First-principles data

| compound | case | theory | smallest bond length between H of the adsorbate and Ru of the surface [Å] |
|---|---|---|---|
| H atom adsorbed on Ru(0001) at a H precoverage of 9.8 nm⁻² | supercell area of 1.02 nm² | rev-vdW-DF2 | 1.87 |